Sn-doped GaAs (F-43m, 6.9×10²⁰ cm⁻³, 3.12% of As sites substituted), periodic array of neutral dopants, at the undoped r2SCAN lattice by r²SCAN (remark: not checked against measurements) -> calculated lattice-strain contribution to the doping-induced band gap change -0.069 eV
GaSb (F-43m) with Se on 3.12% of the Sb sites (5.5×10²⁰ cm⁻³), periodic array of neutral dopants, at the undoped r2SCAN+rVV10 lattice by r²SCAN (remark: not checked against measurements; rough, as the carriers share unlike valleys) -> calculated lattice-strain contribution to the doping-induced band gap change 0.000 eV